Computed values

| Crystal | System | Functional | Remark | Initial-state O 1s binding-energy shift (relative to its element's mean in the defect-free film) [eV] | Initial-state O 1s binding-energy shift (relative to the same atom without the defect) [eV] |
|---|---|---|---|---|---|
| a-In–Ga–Zn–O with cation ratio In:Ga:Zn = 3:2:1 | O atom (bonded to 3 In and 1 Ga; 3.19 Å from the defect) at an O vacancy holding one H (charge -1; as H on metal; the missing O was bonded to 1 In, 1 Ga and 1 Zn; nearest metals Zn at 1.9 Å, Ga at 1.9 Å, In at 2.2 Å, Ga at 3.2 Å and In at 3.7 Å) | r²SCAN | not checked against measurements; a learned potential made the glass; metals trap two of the electrons, and in HSE06 such forms are almost never as stable as charge +1; without the cell's charged background, about 0.2 eV higher per unit of positive charge; with the core hole its sign may differ | 0.35 | 0.10 |
| a-InGaO (In:Ga = 1:2) | O atom (bonded to 2 In and 1 Ga; 3.79 Å from the defect) at an O vacancy (charge +2; the missing O was bonded to 3 Ga; nearest metals Ga at 1.8 Å, Ga at 2.1 Å, Ga at 2.8 Å, In at 3.1 Å and Ga at 3.5 Å) | r²SCAN | not checked against measurements; a learned potential made the glass; without the cell's charged background, about 0.2 eV higher per unit of positive charge; with the core hole its sign may differ | -0.12 | 0.02 |
| a-GaZnO (Ga:Zn = 1:1) | O atom (neighbours Ga at 1.83 Å (which has 4 O), Ga at 1.87 Å (4 O), Ga at 2.18 Å (6 O); 2.01 Å from the defect) at an O vacancy (charge +2; the missing O was bonded to 2 Ga and 1 Zn; nearest metals Zn at 1.6 Å, Ga at 2.2 Å, Ga at 2.6 Å, Zn at 3.2 Å and Ga at 3.3 Å) | r²SCAN | not checked against measurements; a learned potential made the glass; includes a lasting rearrangement of the glass; without the cell's charged background, about 0.2 eV higher per unit of positive charge; with the core hole its sign may differ | 0.40 | 1.04 |
| a-InGaO (In:Ga = 1:5) | O atom (bonded to 2 In and 2 Ga; 3.79 Å from the defect) at an O vacancy with one H 3.0 Å away (charge -1; as H on metal; the missing O was bonded to 3 Ga; the metals nearest to the vacant site are Ga at 1.4 Å, Ga at 1.7 Å, Ga at 2.2 Å, Ga at 3.5 Å and Ga at 3.5 Å) | r²SCAN | not checked against measurements; a learned potential made the glass; metals trap two of the electrons, and in HSE06 such forms are almost never as stable as charge +1; includes a lasting rearrangement of the glass; without the cell's charged background, about 0.2 eV higher per unit of positive charge; with the core hole its sign may differ | 0.16 | -0.16 |
| amorphous In-Ga oxide (In:Ga = 1:1) | O atom (bonded to 3 In; 2.64 Å from the defect) at an O vacancy holding one H (charge -1; as H on metal; the missing O was bonded to 4 In; nearest metals In at 2.0 Å, In at 2.1 Å, In at 2.3 Å, In at 2.4 Å and In at 3.8 Å) | r²SCAN | not checked against measurements; a learned potential made the glass; it may ionize in a larger cell; metals trap two of the electrons, and in HSE06 such forms are almost never as stable as charge +1; without the cell's charged background, about 0.2 eV higher per unit of positive charge; with the core hole its sign may differ | -0.46 | -0.09 |
| am-Ga₂O₃ | O atom (bonded to 3 Ga; 2.76 Å from the defect) at an O vacancy holding two H (charge 0; as two H on metals; the missing O was bonded to 3 Ga; nearest metals Ga at 1.8 Å, Ga at 1.9 Å, Ga at 2.0 Å, Ga at 2.8 Å and Ga at 3.2 Å) | r²SCAN | not checked against measurements; a learned potential made the glass; with the core hole its sign may differ | -0.49 | 0.00 |
| a-InZnO (In:Zn = 1:1) | O atom (bonded to 2 In and 2 Zn; 3.31 Å from the defect) at an O vacancy (charge +2; the missing O was bonded to 4 In; nearest metals In at 2.6 Å, In at 2.7 Å, In at 2.7 Å, In at 2.8 Å and Zn at 3.4 Å) | r²SCAN | not checked against measurements; a learned potential made the glass; includes a lasting rearrangement of the glass; without the cell's charged background, about 0.2 eV higher per unit of positive charge; with the core hole its sign may differ | -0.20 | 0.02 |
| a-In–Ga–Zn–O with cation ratio In:Ga:Zn = 3:1:1 | O atom (bonded to 2 In and 1 Zn; 3.44 Å from the defect) at an O vacancy (charge +2; the missing O was bonded to 2 In and 1 Ga; nearest metals Ga at 1.8 Å, In at 2.0 Å, In at 2.5 Å, In at 3.4 Å and Zn at 3.5 Å) | r²SCAN | not checked against measurements; a learned potential made the glass; includes a lasting rearrangement of the glass; without the cell's charged background, about 0.2 eV higher per unit of positive charge; with the core hole its sign may differ | 0.15 | 0.49 |
| a-GaZnO (Ga:Zn = 2:1) | O atom (bonded to 3 Ga; 3.00 Å from the defect) at an O vacancy (charge 0; the missing O was bonded to 2 Ga and 1 Zn; nearest metals Ga at 1.4 Å, Ga at 1.7 Å, Zn at 2.3 Å, Ga at 3.1 Å and Ga at 3.1 Å) | r²SCAN | not checked against measurements; a learned potential made the glass; with the core hole its sign may differ | 0.45 | -0.24 |
| amorphous Ga-Zn oxide (Ga:Zn = 5:1) | O atom (bonded to 3 Ga; 3.81 Å from the defect) at interstitial H (charge -1; as a hydroxyl; nearest metals Ga at 2.4 Å, Ga at 2.5 Å, Ga at 2.6 Å, Ga at 3.1 Å and Ga at 3.2 Å) | r²SCAN | not checked against measurements; a learned potential made the glass; metals trap two of the electrons; includes a lasting rearrangement of the glass; without the cell's charged background, about 0.2 eV higher per unit of positive charge; with the core hole its sign may differ | 0.43 | 0.07 |
| a-InZnO (In:Zn = 2:1) | O atom (bonded to 3 In and 1 Zn; 2.53 Å from the defect) at interstitial H (charge -1; as a hydroxyl; nearest metals In at 2.2 Å, In at 2.5 Å, Zn at 2.5 Å, In at 2.9 Å and Zn at 3.2 Å) | r²SCAN | not checked against measurements; a learned potential made the glass; it may ionize in a larger cell; metals trap two of the electrons, and in HSE06 such forms are almost never as stable as charge +1; without the cell's charged background, about 0.2 eV higher per unit of positive charge; with the core hole its sign may differ | 0.18 | -0.04 |
| amorphous In-Ga-Zn oxide (In:Ga:Zn = 2:3:1) | O atom (bonded to 2 In and 2 Ga; 2.57 Å from the defect) at interstitial H (charge -1; as a hydroxyl; nearest metals Ga at 2.3 Å, In at 2.7 Å, In at 2.8 Å, In at 3.1 Å and Ga at 3.2 Å) | r²SCAN | not checked against measurements; a learned potential made the glass; it may ionize in a larger cell; metals trap two of the electrons, and in HSE06 such forms are almost never as stable as charge +1; without the cell's charged background, about 0.2 eV higher per unit of positive charge; with the core hole its sign may differ | 0.38 | 0.08 |
| a-InZnO (In:Zn = 5:1) | O atom (bonded to 3 In and 1 Zn; 3.43 Å from the defect) at an O vacancy holding one H (charge +1; as H on metal; the missing O was bonded to 3 In; nearest metals In at 2.0 Å, In at 2.0 Å, In at 2.2 Å, Zn at 3.3 Å and In at 3.6 Å) | r²SCAN | not checked against measurements; a learned potential made the glass; without the cell's charged background, about 0.2 eV higher per unit of positive charge; with the core hole its sign may differ | 0.07 | 0.08 |
| a-InGaO (In:Ga = 2:1) | O atom (bonded to 3 In and 1 Ga; 3.73 Å from the defect) at an O vacancy (charge +2; the missing O was bonded to 1 In and 2 Ga; nearest metals Ga at 2.1 Å, In at 2.2 Å, Ga at 2.6 Å, Ga at 2.8 Å and In at 3.6 Å) | r²SCAN | not checked against measurements; a learned potential made the glass; includes a lasting rearrangement of the glass; without the cell's charged background, about 0.2 eV higher per unit of positive charge; with the core hole its sign may differ | -0.02 | 0.29 |
| a-In–Ga–Zn–O with cation ratio In:Ga:Zn = 1:4:1 | O atom (bonded to 3 Ga; 2.84 Å from the defect) at an O vacancy (charge 0; the missing O was bonded to 1 In, 2 Ga and 1 Zn; nearest metals Ga at 1.5 Å, Zn at 1.7 Å, Ga at 2.3 Å, In at 2.3 Å and Ga at 3.5 Å) | r²SCAN | not checked against measurements; a learned potential made the glass; with the core hole its sign may differ | 0.38 | 0.30 |
| a-In–Ga–Zn–O with cation ratio In:Ga:Zn = 10:1:1 | O atom (bonded to 3 In; 2.70 Å from the defect) (the higher in shift of 2 such) at an O vacancy with one H 2.1 Å away (charge -1; as H on metal; the missing O was bonded to 3 In and 1 Zn; the metals nearest to the vacant site are In at 1.6 Å, In at 1.8 Å, Zn at 2.4 Å, In at 2.8 Å and In at 3.5 Å) | r²SCAN | not checked against measurements; a learned potential made the glass; it may ionize in a larger cell; metals trap two of the electrons, and in HSE06 such forms are almost never as stable as charge +1; without the cell's charged background, about 0.2 eV higher per unit of positive charge; with the core hole its sign may differ | 0.08 | 0.09 |